Formula	Symmetry	Functional	Remark	Energy relative to the P-3m1 order [meV/atom]
Li1 Sc1 Te2	Pmma, #51	r2SCAN+D3(BJ)	-	70.41
S8 Si3 Zr1	P2/m, #10	SevenNet-0+D3(BJ) (machine-learned potential)	-	1.130
Fe1 Mn1	P6mm, #183	MEAM (force field)	-	83.49
C1 Sn1 Ta1 Zr1	P6_3mc, #186	BLYP	doubtful: it includes the strain energy of another functional's geometry	5.157
Au1 Cu1 Pd2 Sn4	P-31m, #162	vdW-DF3-opt2	doubtful: it includes the strain energy of another functional's geometry	10.66
C2 Ta1 Zr3	C2/m, #12	LDA	doubtful: it includes the strain energy of another functional's geometry	-32.71
Pt3 Sn1 Te8	C2/m, #12	MACE-MPA-0 (machine-learned potential)	-	11.82